Computed values

rhombohedral SrY4Se5 (#166) | PET-OMat-S (machine-learned potential) | E_f -1.82 eV atom⁻¹
monoclinic Y2GaAlN4 (#12) | r2SCAN | theoretical band-gap energy 1.52 eV
rhombohedral Ru5Al2 (#166) | SevenNet-0 (machine-learned potential) | cell volume per atom 13.8 A^3/atom
orthorhombic Fe9Mo3Co2 (#38) | PET-OMat-S (machine-learned potential) | cell volume per atom 12.3 A^3/atom
MgLaCu2Sb2 (P-3m1) | PET-OMat-S (machine-learned potential) (remark: without LO-TO splitting) | highest-frequency Γ mode without LO–TO splitting 201 cm^-1
orthorhombic SiCl2F3I (#64), at 0.5 GPa | PET-MAD-S 1.6+D3(BJ) (machine-learned potential) | cell volume per atom 21.6 A^3/atom
orthorhombic NOCl (#62), at 3 GPa | r²SCAN+D3(BJ) | cell volume per atom 15.5 A^3/atom
hexagonal CaRh5 (#191) | PBEsol | E_f -0.02 eV atom⁻¹
orthorhombic BaCa4Bi2O2 (#25) | HLE17 | electron effective mass 0.22 m0
tetragonal Ba3Mn2S6 (#139), spins alternating (110) planes | r2SCAN | D(E) averaged from about 0.4 eV below to about 0.4 eV above EF 0.425 states/eV per atom | max. atomic spin moment ms 3.591 μB
orthorhombic Cu3InS6 (#65) | MS-B86bl | cell volume per atom 18.5 A^3/atom
cubic YO (#225) | PET-OMat-S (machine-learned potential) | bulk modulus B 124 GPa
orthorhombic Ca2Al2O5 (#71), on the lattice of Sr2Al2O5 | r2SCAN (remark: doubtful) | direction-averaged hole mass mh (harmonic mean) 1.761 m0
tetragonal BeCu2GeSe4 (#82) | PBEsol | E_f -0.37 eV atom⁻¹
tetragonal SmMnGe (#129) | MS-B86bl | D(E) averaged from about 0.2 eV below to about 0.2 eV above EF 2.173 states/eV per atom | near-EF spin polarization 51.48 % | max. atomic spin moment ms 5.511 μB
Li7Cu (Cmmm) | PET-MAD-S 1.6 (machine-learned potential) | cell volume per atom 18.1 A^3/atom